Simulation summary

* H3OCdCl2F [P-3m1]: r2SCAN+rVV10 volume 13.9 Å³/atom
* ScYS3 [Pnma]: r2SCAN+rVV10 volume 21.1 Å³/atom
* Ba3Si2Se2 [P2_1/m]: HSE06 calculated least direct gap 1.65 eV, calculated band gap with spin-orbit coupling 1.64 eV
* TiV2C2 [R-3m], (01-15) surface: r2SCAN surface energy 2.26 J/m2
* CuSc2SbTe2 [P2/m]: r2SCAN+rVV10 bulk modulus 58 GPa
* Hf2Ta4Rh7Sb7 [P1]: r2SCAN energy of formation -0.71 eV/atom
* (103) Rh2LaB2 surface [I4/mmm]: PBEsol surface energy 1.79 J/m2
* Nd2La4O9 [C2/m]: r2SCAN density 6.62 g/cm³, energy above competing phases 12 meV/atom
* Ca9ZnAs6O26 [P1]: r2SCAN+rVV10 bulk modulus 71 GPa
* ScCu24Al7 [Pm-3m]: r2SCAN shear modulus 40 GPa, Young's modulus 109 GPa
* K8Sr8PbSn7HCl38F [P1]: HSE06 calculated band gap with spin-orbit coupling 3.52 eV
* CuY6Lu5O18 [Cm]: r2SCAN volume 14.0 Å³/atom
* (0001) AlPdTe2 surface [R-3m]: r2SCAN+rVV10 surface energy 0.16 J/m2
* AlZn2SbSe2 [Imm2]: r2SCAN bulk modulus 58 GPa
* (01-12) SnCaF6 surface [R-3], against: CdTe: band alignment (HSE06, as a correction to r2SCAN+rVV10) barrier for electrons from CdTe by HSE06 at the most stable face 0.21 eV, barrier for holes from CdTe by HSE06 at the most stable face 6.09 eV, limiting barrier from CdTe by HSE06 0.21 eV
* Sn2GeO6 [P4_2/mnm]: r2SCAN energy of formation -1.82 eV/atom
* Na3LiMo6Se8 [P-1]: r2SCANh volume 20.1 Å³/atom
* Mg5Zn2O7 [R-3m]: a search for surface states (r2SCAN) calculated semilocal surface band gap 2.78 eV
* WMg3O6 [R-3], compare: mixture: LDA calculated band gap in LDA 3.36 eV
* θ-copper dialuminide [I4/mcm]: r2SCAN density 4.52 g/cm³, energy above competing phases 52 meV/atom, cohesive energy 3.85 eV/atom, states at Fermi level 0.32 per eV per atom; vs expt.: density = 4.357 g/cm³ (C16)
* Sm2HfN3 [C2/m]: r2SCAN (remark: 4f moments left out) net moment 0.00 μB/atom
* (H3O)Ti2O3(HF)F3·2H2O [P21]: r2SCAN+rVV10 energy of formation -2.02 eV/atom
* (100) NbCdLaSrO6 surface [P2_1]: r2SCAN ionization energy 5.92 eV
* Ni2Cu3SbO6 [C2/m]: r2SCAN+U shear modulus 52 GPa, Young's modulus 140 GPa
* Li3Zn2Be2Al3S10 [I-42d], (110) surface: r2SCAN surface energy 0.64 J/m2
* lutetium oxyhydroxide (LuO(OH)) [P2_1/m]: r2SCAN density 8.35 g/cm³, energy above competing phases -19 meV/atom, cohesive energy 5.93 eV/atom
* PdK2S [Cmme]: HSE06 calculated band gap 2.10 eV
* V7B8O24 [P1]: r2SCAN+U largest atomic moment 1.58 μB, magnetisation 0.36 T, lead of parallel spins over the best other order 2 meV per magnetic atom
* In3Cu3Pd4Ni2 [I4/mmm]: r2SCAN shear modulus 51 GPa, Young's modulus 138 GPa
* VCdO3 [P2_1/c]: r2SCAN+U density 6.59 g/cm³
* calcium pyroarsenate (Ca2As2O7) [P2_1/c]: r2SCAN energy of formation -2.23 eV/atom
* Ag2HgGeSe2S2 [P1]: r2SCAN volume 24.6 Å³/atom